First-principles data

Crystal & System & Method & Remark & Core-level Ga 2p3/2 binding-energy shift (relative to the substrate's own line) [eV] \\
\hline
bare amorphous InGaZnO₄ substrate & surface Ga atom (bonded to 3 O, and to Cl of the adsorbate; 1.1 Å below the adsorbate-free surface's top heavy atom) beside reacted SiCl4 (split into Cl3Si (on O and Zn) and Cl (on Ga)), coverage 0.86 × 10¹⁴ cm⁻² & PBEsol ΔSCF on r2SCAN+rVV10 geometries & its lab check passed, but had no case like this; one small patch, and a learned potential made the glass; other products may be lower & 0.69 \\